{"compound": "monoclinic hafnium oxide", "system": "substitutional technetium on the hafnium site, N↑ − N↓ equivalent to 2 μB at q = +1 and 3 μB at q = 0", "method": "HISS", "remark": "such values missed their lab check", "vertical emission energy if radiative (electron capture at charge +1) [eV]": 2.73, "vertical photoionization energy (electron release from charge 0) [eV]": 5.88}
{"compound": "isolated F⁰–Cr⁰ atom pair", "system": "lowest electronic state found, relative to the separated-atom limit", "method": "scalar-relativistic r2SCAN", "remark": "not checked against measurements", "interaction energy (1.5 Å apart) [eV]": -3.554}
{"compound": "bond-breaking step RuO2* → RuO* + O* on nitrogen-precovered ruthenium (0001), 5.9 N nm⁻²", "system": "in-plane cell area 1.02 nm²", "method": "r2SCAN+rVV10//rev-vdW-DF2", "remark": "the same calculation in rev-vdW-DF2 missed its lab check on clean surfaces' barriers; any barrier to entering the layer is left out", "energy of the transition state relative to the gas-phase reactant [eV]": -3.88}
{"compound": "non-crystalline In–Ga–Zn oxide with [In]:[Ga]:[Zn] = 1:1:2", "system": "O atom (of a hydroxyl; neighbours Zn at 1.98 Å (which has 4 O), In at 2.19 Å (5 O), In at 2.53 Å (6 O); H at 0.970 Å; 0.97 Å from the defect) at interstitial H (charge +1; as a hydroxyl; nearest metals Zn at 2.3 Å, In at 2.6 Å, In at 2.8 Å, Ga at 2.8 Å and Zn at 3.3 Å), broadening of 1 eV, energy axis shifted so the ZnO peak matches experiment", "method": "r2SCAN with a full core hole", "remark": "such values missed their lab check; a learned potential made the glass", "onset of the O K-edge absorption (where the cross-section reaches 0.25 Mb) [eV]": 533.48, "centroid of the O K-edge absorption (over 528 to 548 eV) [eV]": 539.20, "peak energy of the O K-edge absorption (1st of 3 peaks) [eV]": 535.5, "peak energy of the O K-edge absorption (2nd of 3 peaks) [eV]": 538.6, "peak energy of the O K-edge absorption (3rd of 3 peaks) [eV]": 544.2}
{"compound": "diamond cubic Si", "space_group": "Fd-3m", "system": "As on Si's site next to a vacancy of Si, net spin 1 μB at charge 0 and 0 μB at charge -1", "method": "HISS", "remark": "the spin is unsure; such barriers missed their lab check, and real ones can be far lower", "classical capture barrier from the configuration-coordinate curves (electron capture at charge 0) [eV]": 0.00, "Marcus capture barrier (electron capture at charge 0) [eV]": 0.00}
{"compound": "CH3CHNCH3 on Al/Ni-terminated NiAl(110)", "method": "detailed balance with unit sticking on r2SCAN+rVV10//rev-vdW-DF2", "remark": "the same calculation in rev-vdW-DF2 missed its lab check on binding energies", "log10 of the desorption rate constant in s⁻¹ (200 °C)": 5.4, "log10 of the desorption rate constant in s⁻¹ (300 °C)": 7.2, "log10 of the desorption rate constant in s⁻¹ (400 °C)": 8.5}
{"compound": "the reaction BHN(CH3)2* → BN(CH3)2* + H* on Mo(111)", "method": "harmonic transition-state theory on optB88-vdW//rev-vdW-DF2", "remark": "the same calculation in rev-vdW-DF2 missed its lab check on barriers", "log10 of the forward rate constant in s⁻¹ (200 °C)": 11.3, "log10 of the forward rate constant in s⁻¹ (300 °C)": 11.7, "log10 of the forward rate constant in s⁻¹ (400 °C)": 11.9, "log10 of the backward rate constant in s⁻¹ (300 °C, per site at unit coverages)": 9.8}
{"compound": "interstitial O in a stack of monoclinic HfO2(010) between Pt(111) electrodes", "system": "9.6 Å from the electrode's outer plane at interface 2, in the monoclinic HfO2, 9.4×10¹³ per cm²", "method": "LAK", "remark": "one site in one model; a lone defect's would differ; includes a false magnetism of the electrode; far spins add noise; only one void was searched; not checked against measurements", "formation energy at the electrode's Fermi level (against O2 molecules) [eV]": 0.73}
{"compound": "aqueous oxidation of the Si-C bond of Si(OSiH3)3-CH3 (a cluster model of a low-k organosilicate) by HO2⁻", "system": "stepwise oxidative pathway, 1 M etchant, 3 added explicit waters", "method": "ωB97M-V/SMD//B3LYP-D4", "remark": "this method missed its lab check; probably too high, as this functional overestimates saddles with a long O-O bond", "Gibbs energy of the second transition state relative to the separated reactants (C-O forms, Si-C breaks and O-O breaks, 25 °C) [kJ/mol]": 120.8}
{"compound": "gas-phase reaction Ti(NMe2)3(hmds) → Ti(NMe2)3 + hmds", "system": "hmds: bis(trimethylsilyl)amido", "method": "a collision-limit estimate on ωB97M(2)//PBE0-D3(BJ)", "remark": "not checked against measurements", "log10 of an upper bound on the high-pressure rate constant in s⁻¹ (200 °C)": -25.2, "log10 of an upper bound on the high-pressure rate constant in s⁻¹ (300 °C)": -17.1, "log10 of an upper bound on the high-pressure rate constant in s⁻¹ (400 °C)": -11.3}
{"compound": "layer of F adatoms on NiSi(010) with Ni/Si termination (lattice constants b < a < c)", "system": "in-plane cell area 1.16 nm²", "method": "RPBE//rev-vdW-DF2", "remark": "not checked against measurements; the surface itself rearranges; at best metastable in rev-vdW-DF2; may be far too high, as forms that rebuild the surface were set aside", "mean formation energy per adsorbate (13.9 per nm², against F2(g)) [eV]": -3.38, "mean formation energy per adsorbate (14.7 per nm², against F2(g)) [eV]": -3.24}
{"compound": "[NiCl2(H2O)4](aq)", "system": "spin-1 octahedral complex", "method": "ωB97M-V/SMD//B3LYP-D4 with 12 explicit outer waters", "total intrinsic atomic orbital charge on the outer waters [e]": 0.13}
{"compound": "gas-phase dissociation SiMe2I2⁻ → SiMe2I + I⁻", "method": "ωB97M-V//ωB97X-D3(BJ)", "remark": "not checked against measurements", "dissociation energy at 0 K [eV]": 1.09}
{"compound": "polar orthorhombic (Pca21) ZrO2 with Ba on 3.12% of the cation sites and compensating vacancies on 1.56% of the O sites", "system": "stress-free, one quasi-random Zr31BaO63 cell, uniform polarization reversal with the polar and spacer layers swapping roles", "method": "r2SCAN+rVV10", "volume per cation site (at the transition state) [Å³]": 34.42, "calculated band gap (at the transition state) [eV]": 4.2}
{"compound": "low-cristobalite SiO2 (101) facet terminated by single silanols at 4.9/nm²", "system": "adsorbed product of the step O-Hf(NEtMe)3* + Me2NNH2 → O-Hf(NEtMe)2(NHNMe2)* + HNEtMe (earlier: Hf(NEtMe)4 binds at O-H and loses NEtMe as HNEtMe), surface coverage 0.61 nm⁻²", "method": "r2SCAN on r2SCAN+rVV10 geometries", "remark": "the product may have lower forms", "shift of the vacuum level by the adsorbate (relative to the adsorbate-free surface) [eV]": -0.54}
{"compound": "bare W(100)", "system": "one impact of a neutral 25 eV He atom, incident along the normal, on a line that passes 1.87 Å from W at the top and 1.94 Å from W at the top, slab at 0 K, depths below the host's highest atom, negative above it", "method": "r2SCAN molecular dynamics", "remark": "one trajectory, not a mean", "gain in potential energy (at 66.7 fs) [eV]": 1.65}
{"compound": "otherwise bare amorphous InGaZnO4 slab carrying 1.7 adsorbed HF per nm²", "system": "surface area of 1.16 nm² per cell", "method": "RPBE//r2SCAN+rVV10", "remark": "a rebuilt layer, which a real surface needn't reach; one patch of a glass that a learned potential made", "shift of the vacuum level from the unmodified surface (against the potential deep in the slab) [eV]": -0.46}
{"compound": "gaseous ZnMe(SiCl3)", "system": "name: methyl(trichlorosilyl)zinc", "method": "B2GP-PLYP-D3(BJ)//ωB97X-D3(BJ)", "remark": "not checked against measurements", "vertical ionization energy [eV]": 9.43, "adiabatic ionization energy [eV]": 8.86, "adiabatic electron affinity [eV]": 0.62, "anion vertical detachment energy [eV]": 1.56}
{"compound": "wurtzite AlN", "space_group": "P63mc", "system": "N antisite on the Al site (N_Al), q = -1, S = 1/2, approximate Cs symmetry", "method": "DD-PBE0 on HSE06 geometries", "net spin on all the Al atoms [electrons]": 0.08, "net spin on all the N atoms [electrons]": 0.92}
{"compound": "Pd2Si", "space_group": "P-62m", "system": "interstitial N, most stable site, N next to 2 Si, N taken from N2 gas", "method": "r2SCAN", "remark": "not checked against measurements", "solution energy (without zero-point energy) [eV]": 1.95, "solution energy (with zero-point energy) [eV]": 1.94}
{"compound": "Sc-doped monoclinic Hf0.5Zr0.5O2 (P21/c) with Sc on 6.25% of cation sites and charge-compensating vacancies on 1.56% of O sites", "system": "in-plane lattice fixed to the polar phase's (001) plane at -1% biaxial strain, most stable orientation of this phase, one Hf15Zr15Sc2O63 special quasirandom structure", "method": "r2SCAN", "remark": "not checked against measurements", "mean static permittivity (at fixed strain)": 18.1, "static permittivity normal to the film (at fixed strain, with its long axis along the film's normal and its twofold axis in the film's plane)": 15.6, "mean optical permittivity": 4.68, "lowest principal static permittivity (at fixed strain)": 15.3, "middle principal static permittivity (at fixed strain)": 19.3, "highest principal static permittivity (at fixed strain)": 19.6}
{"compound": "gas-phase reaction HfCl4 + SiF(OSiH3)3 → HfCl3F + SiCl(OSiH3)3", "system": "second reactant: a molecular model of a fluoride; surface modeled: silica", "method": "PW6B95-D3(BJ)//ωB97X-D3(BJ)", "remark": "not checked against measurements", "reaction enthalpy at 298 K [kJ/mol]": 32.6}
{"compound": "bare Ru(0001) versus amorphous SiO2 with 4.1 OH per nm²", "system": "initial uptake of (2,4-dimethylpentadienyl)(ethylcyclopentadienyl)ruthenium after the inhibitor (dimethylamino)trimethylsilane (100 Pa; a layer with a one-molecule gap in each cell wherever it stays), precursor at 10 Pa", "method": "transition-state theory on r2SCAN+rVV10 (no better than guessing on published processes)", "remark": "this method missed its lab check on sticking probabilities; first steps on ideal surfaces, not a film's selectivity; one patch of a glass that a learned potential made; the slab has a lower form; this approach missed its lab check on selectivity; uptake on Ru(0001) may be too high; uptake on SiO2 is rough", "log10 of the uptake rate on Ru(0001) over that on SiO2 (150 °C)": 18.1, "log10 of the uptake rate on Ru(0001) over that on SiO2 (250 °C)": 15.7}
{"compound": "C_Se point defect in 1L Janus MoSSe (2H), free-standing", "method": "HSE06", "most stable charge with Fermi level in mid gap [e]": 0.00, "highest stable charge [e]": 0.00, "lowest stable charge [e]": -1}
{"compound": "C2H2* → 2 CH* on Si-terminated TaSi2(10-12)", "method": "RPBE//rev-vdW-DF2", "activation barrier from the adsorbed reactant [eV]": 0.89, "energy of the transition state relative to the gas-phase reactant [eV]": -1.09}
{"compound": "SiClI2 + H⁺ + 2e⁻ channel in the electron ionization of gas-phase SiHClI2", "method": "r2SCAN-D4//ωB97X-D3(BJ)", "remark": "not checked against measurements", "thermochemical threshold energy at 0 K [eV]": 17.02}
{"compound": "isolated Na⁰–Al⁰ atom pair", "system": "lowest electronic state found, relative to the separated-atom limit", "method": "scalar-relativistic CCSD(T)", "remark": "not checked against measurements", "interaction energy (0.35 Å apart) [eV]": 963.3, "interaction energy (0.4 Å apart) [eV]": 690.4, "interaction energy (0.45 Å apart) [eV]": 514.4, "interaction energy (0.5 Å apart) [eV]": 398.1, "interaction energy (0.6 Å apart) [eV]": 262.1, "interaction energy (0.7 Å apart) [eV]": 157.9}
{"compound": "β-Si3N4", "system": "C–H defect pair (C_Si–H_i), charge 0, spin 1/2, about Cs symmetry, nucleus: Si with 4 N at 1.72 to 1.77 Å, 2.72 Å from the atom with the most spin, mean of 2 alike", "method": "HSE06", "remark": "this charge is never the stable one; the isotropic part lacks core polarization", "principal ²⁹Si hyperfine value (smallest in size) [MHz]": -25.1, "principal ²⁹Si hyperfine value (middle in size) [MHz]": -25.6, "principal ²⁹Si hyperfine value (largest in size) [MHz]": -30.9}
{"compound": "Pca21-phase ZrO2 doped with 3.12% Ga and 3.12% Sc (cation-site basis) and containing 1.56% compensating O vacancies (O-site basis)", "system": "cell and ions relaxed to zero stress, single Zr30GaScO63 SQS cell, single-domain state, 1 along the long axis, 3 along P measured from the fluorite phase", "method": "LDA", "remark": "not checked against measurements", "elastic constant C44 [GPa]": 74, "elastic constant C55 [GPa]": 76, "elastic constant C66 [GPa]": 114}
{"compound": "the gas-phase dissociation Al(SiH3)Cl → Al(SiH3) + Cl", "method": "B2GP-PLYP-D3(BJ)//ωB97X-D3(BJ)", "remark": "not checked against measurements", "bond dissociation energy at 0 K [eV]": 3.80}
{"compound": "gaseous ZnMe2⁺", "system": "doublet, cation of: dimethylzinc", "method": "ωB97X-D3(BJ)", "Zn-C distance (center to ligand) [Å]": 2.048, "C-Zn-C angle [degrees]": 180}
{"compound": "*MoO(NH2)Cl + *H → *MoO(NH2) + *HCl over Mo/N-terminated β-phase Mo2N(001)", "method": "rev-vdW-DF2", "remark": "this method missed its lab check; only an estimate, as no saddle converged", "activation barrier from the separately adsorbed reactants [eV]": 3.42}